DFT results

crystal  case  theory  remark  result
alpha-phase Al2O3 with a clean exposed (0001) plane  ordered monolayer of the alcohol C8H18O (R-OH → RO* + H*, R = octyl, H* on a surface anion)  rev-vdW-DF2  this kind of calculation missed its lab check; at one density or more, protons moved, so the layer isn't quite the equation's product; at one density or more, a surface atom has sunk, which raises the work function, and another form may be as low  surface coverage that minimizes the energy per molecule (out of 2.56, 3.41 and 5.11) 3.41 molecules/nm²
bare (-111)-oriented monoclinic HfO2 surface  ordered monolayer of the thiol C10H5F17S (R-SH → RS* + H*, R = 1H,1H,2H,2H-perfluorodecyl, H* on a surface anion)  BEEF-vdW on rev-vdW-DF2 geometries  this kind of calculation missed its lab check; at one density or more, protons moved, so the layer isn't quite the equation's product  coverage Γ with the lowest energy per adsorbed molecule (2.29 or 3.44) 2.29 molecules/nm²
bare (111) surface of Cu2O  ordered monolayer of the thiol C6HF5S (R-SH → RS* + H*, R = pentafluorophenyl, H* on a surface anion)  optB88-vdW on rev-vdW-DF2 geometries  this kind of calculation missed its lab check; a non-stoichiometric surface may be more stable; at one density or more, the molecules pull a cation off the surface, and may etch it; at one density or more, includes a rearrangement of the surface  coverage Γ with the lowest energy per adsorbed molecule (2.15 or 3.23) 2.15 molecules/nm²
bare Cu(111)  ordered monolayer of the sulfonic acid C10H5F17O3S (R-SO3H → RSO3* + ½ H2, R = 1H,1H,2H,2H-perfluorodecyl)  r2SCAN+rVV10 on rev-vdW-DF2 geometries  this kind of calculation missed its lab check  surface coverage that minimizes the energy per molecule (out of 2.6, 3.04 and 3.64) 3.64 molecules/nm²
pristine (110) facet of W  ordered monolayer of the amine C4H11N (R-NH2 → RNH2*, R = butyl)  BEEF-vdW on rev-vdW-DF2 geometries  this kind of calculation missed its lab check  surface coverage that minimizes the energy per molecule (out of 3.54, 4.04 and 4.72) 3.54 molecules/nm²
pristine (0001) facet of Ru  ordered monolayer of the sulfonic acid C12H26O3S (R-SO3H → RSO3* + ½ H2, R = dodecyl)  r2SCAN+rVV10 on rev-vdW-DF2 geometries  this kind of calculation missed its lab check  surface coverage that minimizes the energy per molecule (out of 3.17, 3.97 and 4.54) 4.54 molecules/nm²
pristine (110) facet of Mo  ordered monolayer of the carboxylic acid C12H24O2 (R-COOH → RCOO* + ½ H2, R = undecyl)  rev-vdW-DF2  this kind of calculation missed its lab check; at one density or more, a carboxylate has bent over, and binds through its carbon too  surface coverage that minimizes the energy per molecule (out of 3.58, 4.09 and 4.77) 3.58 molecules/nm²
adsorbate-free anatase TiO2(101)  ordered monolayer of the thiol C12H26S (R-SH → RS* + H*, R = dodecyl, H* on a surface anion)  rev-vdW-DF2  this kind of calculation missed its lab check; at one density or more, protons moved, so the layer isn't quite the equation's product  surface coverage that minimizes the energy per molecule (out of 2.58, 3.45 and 5.17) 2.58 molecules/nm²
pristine (111) facet of Au  ordered monolayer of the alkyne C20H38 (R-C≡CH → RCC* + ½ H2, R = octadecyl)  optB88-vdW on rev-vdW-DF2 geometries  this kind of calculation missed its lab check; without the herringbone reconstruction  surface coverage that minimizes the energy per molecule (out of 3.92, 4.58 and 5.49) 4.58 molecules/nm²
pristine (111) facet of Ag  ordered monolayer of the phosphonic acid C18H39O3P (R-PO(OH)2 → RPO3H* + ½ H2, R = octadecyl)  optB88-vdW on rev-vdW-DF2 geometries  this kind of calculation missed its lab check  surface coverage that minimizes the energy per molecule (out of 3.47, 3.97 and 4.63) 3.97 molecules/nm²